Calculated properties

According to r²SCAN, orthorhombic AgPdSbO4 (space group Imma, #74) has a mh* along a of 0.77 m₀, a hole effective mass along c of 2.9 m₀ and a hole eff. mass (b direction) of 11 m₀.
According to r2SCAN+U, monoclinic Na2CeVO4 (space group P2/m, #10) has an antiferromagnetic ordering temperature of 40 K, a mean-field ordering temperature of 68 K, a Curie-Weiss temperature θCW of 48 K, an energy width of the spin-wave spectrum of 22 meV, a maximum spin wave speed c_max of 3.5 km s⁻¹ and a lowest magnon propagation speed of 0.19 km s⁻¹.
According to r²SCAN, Rb2ZrTe3O12 (space group R-3m) has an energy separation between the two highest valence bands of 0.00 eV.
At the r2SCAN+rVV10 level, trigonal LiBiMgBr6 (space group P-31c, #163) shows an average volume per atom of 28.3 Å^3/atom.
At the r²SCAN level, monoclinic Sr2Ca3P4 (space group P21/c, #14) shows a Pugh ratio (K/G) of 1.49, a longitudinal elastic wave velocity (vl) of 5.60 km s⁻¹, a transverse wave speed cT of 3.33 km s⁻¹, an average sound velocity of 3.69 km s⁻¹, a ΘD of 376 K and a lower limit of lattice thermal conductivity of 0.80 W/m-K.
According to r²SCAN, monoclinic La(SO4)Cl (space group P21/c, #14) has an E above hull of 0.0 meV/atom, a cohesion energy of 5.24 eV atom⁻¹ and a ρ of 4.09 g cm⁻³.
At the r²SCAN level, orthorhombic BaPdIn4 (space group Cmcm, #63) shows a hyperbolic spectral bandwidth Δ(ħω) of 0.00 eV and an average interband dielectric loss factor ε″ over the 800–2500 nm band of 51.
According to r²SCAN, orthorhombic SrHf4N6 (space group Cmcm, #63) has a CBM effective mass of 0.69 m₀.
At the r²SCAN level, monoclinic HoCuW2O8 (space group P2/c, #13) shows an elastic constant C11 of 241 GPa, an elastic constant C12 of 72.7 GPa, an elastic constant C13 of 113 GPa, an elastic constant C22 of 120 GPa, an elastic constant C23 of 74.4 GPa and an elastic constant C33 of 215 GPa.
At the r²SCAN level, orthorhombic La2Pt3Ge (space group Pmm2, #25) shows an ε2 at 3 eV excluding the intraband (Drude) term of 13 and an ε2 at 5 eV excluding the intraband (Drude) term of 7.8.
According to r²SCAN, tetragonal GeSiO4 (space group I-4, #82) has an energy separation between the two highest valence bands of 0.00 eV.
According to r²SCAN, tetragonal La2Ni3PdP4 (space group P-4m2, #115) has a La 5d PDOS per atom integrated over occupied states of 2.3, a La 4f PDOS per atom integrated over occupied states of 0.2, a centre of gravity of the occupied La 4f states with respect to the Fermi energy of -2.29 eV, a Ni 3d PDOS per atom integrated over occupied states of 8.8, a centre of gravity of the occupied Ni 3d states with respect to the Fermi energy of -2.33 eV and a Pd 4d PDOS per atom integrated over occupied states of 9.2.
At the r²SCAN level, orthorhombic Cu4ZnSi (space group Cmcm, #63) shows a real permittivity ε′ at 633 nm of -13 and an imaginary permittivity ε″ at 633 nm of 12.
At the r2SCAN+U level, monoclinic MnB2S4O16 (space group P21/c, #14) shows a mh* along a of 43 m₀.
At the HSE06 level, orthorhombic ZnRhF7 (space group Imma, #74) shows a theoretical energy gap of 2.12 eV.
At the r²SCAN level, tetragonal Nb5WMn4 (space group P4/mmm, #123) shows a Nb 4d PDOS per atom integrated over occupied states of 4.3, a centre of gravity of the occupied Nb 4d states with respect to the Fermi energy of -2.62 eV, a W 5d PDOS per atom integrated over occupied states of 5.0, a centre of gravity of the occupied W 5d states with respect to the Fermi energy of -2.31 eV, a Mn 3d PDOS per atom integrated over occupied states of 5.9 and a centre of gravity of the occupied Mn 3d states with respect to the Fermi energy of -1.79 eV.
At the r²SCAN level, monoclinic TlMgRuF6 (space group Cm, #8) shows a ⟨V_Bader⟩(Tl) of 33.3 Å3, a ⟨V_Bader⟩(Mg) of 4.4 Å3, a ⟨V_Bader⟩(Ru) of 12.4 Å3 and a ⟨V_Bader⟩(F) of 14.4 Å3.
At the r2SCAN+rVV10 level, triclinic C7H12INO (space group P-1, #2) shows a Vzz at the O nucleus of -13.4 ×10²¹ V/m², a quadrupole asymmetry parameter for oxygen of 0.49, a magnitude of the O quadrupole coupling constant of 8.27 MHz, a highest NQR transition frequency for O of 2.38 MHz, a Vzz at the N nucleus of -6.81 ×10²¹ V/m² and a quadrupole asymmetry parameter for nitrogen of 0.42.
According to r²SCAN, tetragonal SrNiPtSi2 (space group I-4m2, #119) has a shortest Ni–Si distance of 2.40 Å, a shortest Pt–Si distance of 2.40 Å and a shortest Sr–Si distance of 3.23 Å.
According to r²SCAN, orthorhombic Ba2Au2Sn3 (space group Cmcm, #63) has an unscreened Drude plasma energy of 3.04 eV, a smallest eigenvalue of the unscreened plasma frequency tensor of 2.55 eV, a lowest plasmon energy of 10.76 eV, a solar absorptance of an opaque sample of 48 %, a VLT (10 nm film) of 24 % and a hyperbolic spectral bandwidth Δ(ħω) of 0.00 eV.
At the r²SCAN level, rhombohedral Sr2LaNi9 (space group R-3m, #166) shows a Vzz at the Sr nucleus of -1.18 ×10²¹ V/m², a quadrupole asymmetry parameter for strontium of 0.00, a magnitude of the Sr quadrupole coupling constant of 8.73 MHz, a highest NQR transition frequency for Sr of 1.45 MHz, a Vzz at the La nucleus of 12.7 ×10²¹ V/m² and a quadrupole asymmetry parameter for lanthanum of 0.00.
According to r²SCAN, tetragonal LaRhPtGa2 (space group P4/nmm, #129) has a hyperbolic spectral bandwidth Δ(ħω) of 0.00 eV and an average interband dielectric loss factor ε″ over the 800–2500 nm band of 34.
At the r²SCAN level, Sr2Sn3O8 (space group P63mc) shows a G of 29.9 GPa, an elastic modulus (E) of 82.0 GPa, a Poisson's ratio ν of 0.37, a ρ of 5.43 g cm⁻³, a B of 105 GPa and a universal anisotropy index A^U of 1.1.
At the r²SCAN level, orthorhombic Cs3NaRe6(CN)6S8 (space group Pmna, #53) shows a N 2p PDOS per atom integrated over occupied states of 3.6, a centroid of the occupied N 2p PDOS (E_VBM = 0) of -3.50 eV, a S 3p PDOS per atom integrated over occupied states of 4.4 and a centroid of the occupied S 3p PDOS (E_VBM = 0) of -2.88 eV.